Simulation summary

formula & space group & system & method & remark & result \\
\hline
indium gallium antimonide InGa$_5$Sb$_6$ & P$\bar{4}$m2, tetragonal & aluminum-on-gallium substitution (Al$_{Ga}$) (site 3 of 3), 1 in every 10 substituted & MS0 & doubtful: it includes the strain energy of another functional's geometry & energy of substitution -0.22 eV \\
TaW3S7Se & Cm & neutral S vacancy (site 2 of 7), 24-atom cell, from the pure elements & r²SCAN+D3(BJ) & - & defect formation enthalpy ΔH$_f$ 3.87 eV \\
Au2ZnAt4 & P-42m & Hg substituting for Au, 1 in 8 & r²SCAN & - & energy of substitution 0.14 eV \\
Ru2CoAg & P3m1 & (11-20) surface, 8.1 Å film & GGA-PBEsol & - & net spin moment 0.41 μB per atom \\
magnesium mercury selenide MgHg$_2$Se$_3$ & Imm2, orthorhombic & (100) slab, film thickness 8.6 Å & HSE & - & calculated minimum direct band gap 1.914 eV \\
thallium mercury indium chloride TlHgInCl$_6$ & P312, trigonal & neutral lithium interstitial defect (Li$_{i}$), 27 atoms per supercell & r²SCAN & doubtful: the moment doesn't fit the electron count, so bands are partly filled on this k-mesh & total magnetic moment per cell 0.751 Bohr magnetons; largest atomic spin magnetic moment 0.106 Bohr magnetons \\
HfRhAs & P-62m & (10-10) surface, 5.7 Å film & GGA-PBEsol & - & electron work function 3.89 eV \\
tin sulfide SnS & - & isolated sheet & GGA-PBEsol & - & a-axis lattice constant 4.042 Å; unit-cell edge length b 5.733 Å; mean nearest-neighbour (NN) spacing 2.553 Å; thickness t measured between outermost atomic centres 2.848 Å; avg. distance from Sn to its 3 NNs 2.710 Å \\